Calculated properties

## an O dangling bond (backed by two Hf) with Cl in place of the O near the interface of amorphous HfO2 on monolayer MoS2, 1.4 Å into the amorphous HfO2 from interface 2
HISS results
remark: one site in one model; not checked against measurements
passivation reaction energy (negative if exothermic) exchanging atoms with Cl2 molecules and O2 molecules (Fermi level at mid-gap of monolayer MoS2): -0.52 eV